With r²SCAN+SOC, we obtain for Cd2GeSiAs4 [I-42m, No. 121] (remark: doubtful: it includes the strain energy of another functional's geometry) a formation energy per atom of -0.1 eV per atom.

Calculations on Sn3HgPb2S6 [P-31m, No. 162] with GGA-PBEsol yield a density of states within about 0.4 eV of the Fermi energy of 0.262 states/eV per atom and a highest Γ-point phonon frequency of the simulation cell of 217.6 cm^-1.

With GGA-PBEsol, we obtain for CaZnAgIn [F-43m, No. 216] a mean atomic volume of 20 Å3/atom.

With rev-vdW-DF2, we obtain for VTiCN [R3m, No. 160] a mean atomic volume of 9 Å3/atom.

Calculations on Sn2SiS2Se4 [P3m1, No. 156] with r²SCAN+D3(BJ) yield a calculated density of 5.061 g/cm^3, a mean nearest-neighbour distance of 2.577 Å, a lattice constant a of 3.651 Å, a lattice constant c of 18.35 Å and an average Si-site bond length (6 nearest neighbors) of 2.477 Å.

With LDA, we obtain for InAlPAs [Pmm2, No. 25] ((010)-plane biaxial strain: -3.6%, cell clamped out of plane) a strain-induced change in total energy of 36.47 meV atom⁻¹ and a mean biaxial stress (tension positive) of -7.258 GPa.

With HSE06, we obtain for TiTa3Si2 [Fmm2, No. 42] ((001) biaxial strain, ε = +1%) a calculated energy gap of 0.0 eV.

With GGA-PBEsol, we obtain for SrInClBr2 [P21/m, No. 11] ((001) biaxial strain, ε = +1.2%) a strain-induced change in total energy of 0.692 meV atom⁻¹ and a mean biaxial stress (tension positive) of 0.281 GPa.

With EAM (force field), we obtain for Ag3Au5 [Amm2, No. 38] a Hill shear modulus of 32.73 GPa, a VRH Young's modulus of 91.22 GPa, a highest Γ-point phonon frequency of the simulation cell of 168.4 cm^-1, an enthalpy of mixing ΔH_mix with respect to pure P63/mmc gold and P63/mmc silver of -4.244 meV atom⁻¹, a Poisson's ratio (Hill) of 0.394 and a longitudinal sound velocity v_l (polycrystalline) of 3.401 km s⁻¹.

With r²SCAN+SOC, we obtain for SrCuPtGa2 [I-4m2] a mean atomic volume of 20 Å3/atom.

Calculations on CuAu-ordered GaAlN2 [P-4m2] (+3.38% shear strain between [100] and [001]) with DD-r²SCANH yield a calculated energy gap of 4.7 eV.

With GGA-PBEsol, we obtain for Cu4SiP [R-3m] a second-order elastic constant C33 of 209.7 GPa, a second-order elastic constant C44 of 42.52 GPa, a direction-averaged ω_p of 7.715 eV, an in-plane Drude plasma frequency of 7.856 eV, a c-axis Drude plasma frequency of 7.427 eV and an orientationally averaged ρλ figure of merit of 7.657 10⁻¹⁶ Ω m².

With HSE06, we obtain for Ba2ScBiO6 [R-3, No. 148] ((0001) biaxial strain, ε = +2%) a calculated direct gap E_g,dir of 3.382 eV.

Calculations on ordered Mg0.4Zn0.6O [I-4m2, No. 119] with GGA-PBEsol yield a mean electronic dielectric constant ε_∞ of 4.100, a κ_l,avg (300 K) of 27.41 W/mK, a phonon thermal conductivity κ_ph in the plane normal to c at 300 K of 31.82 W/mK, an average lattice thermal conductivity of the isotopically pure crystal at 300 K of 29.36 W/mK and a direction-averaged n(0) of 2.025.

With HSE06, we obtain for HgAsAlSeTe3 [P1, No. 1] a lowest zone-centre optic mode frequency (negative when imaginary) of 31.65 cm^-1.

Calculations on Ta3In [P4/mmm, No. 123] with rev-vdW-DF2 yield a second-order elastic constant C13 of 118.7 GPa, a second-order elastic constant C33 of 202.3 GPa, a second-order elastic constant C44 of 99.25 GPa, a Poisson's ratio (Hill) of 0.293, a longitudinal sound velocity v_l (polycrystalline) of 4.231 km s⁻¹ and a v_t (polycrystal) of 2.290 km s⁻¹.

With Stillinger-Weber (force field), we obtain for Cd3HgSTe3 [Pm] (at 3 GPa) a lowest zone-centre optic mode frequency (negative when imaginary) of 45.41 cm^-1.

With HSE06+D3, we obtain for xenon difluoride (XeF2) [I4/mmm, No. 139] (P = 4 GPa) a lattice constant a of 3.984 Å, a lattice constant c of 6.920 Å, a calculated density of 5.119 g/cm^3, a mean nearest-neighbour distance of 1.992 Å, a d_min(F–first shell) of 1.992 Å and a longest center-to-vertex distance in the F coordination polyhedron of 1.992 Å. As measured, XeF2 (body-centered tetragonal, I4/mmm) at ambient pressure has a = 4.315, c = 6.995 Å. As measured, XeF2 (tetragonal, I4/mmm) at ambient pressure has a density of 4.32 g/cm³ (single crystal, from unit cell, X-ray and neutron diffraction).

With LDA, we obtain for Sr2TiGeO6 [Fm-3m] a formation energy per atom of -3.2 eV per atom.

Calculations on Zn6HgSe3Te4 [R3m] with GGA-PBEsol yield a calculated energy gap of 0.0 eV.

Calculations on Ti2BN [Cmcm, No. 63] (+0.75% [100]/[010] shear strain) with BLYP yield a density of states within about 0.2 eV of the Fermi energy of 0.376 states/eV per atom.

Calculations on NbRh5 [Cmmm, No. 65] ((001) biaxial strain, ε = +1.2%) with r²SCAN+SOC yield a mean atomic volume of 14 Å3/atom.

With MS1, we obtain for GaSiSb [P-3m1, No. 164] (lattice parameters set to GaGeSb values) a density of states within about 0.2 eV of the Fermi energy of 0.030 states/eV per atom.

With PET-OMAD-S+D3(BJ) (machine-learned potential), we obtain for Sb2S2Te [R-3m] (-0.75% biaxial strain in the (0001) plane) a strain-induced change in total energy of 0.502 meV atom⁻¹ and a mean biaxial stress (tension positive) of -0.447 GPa.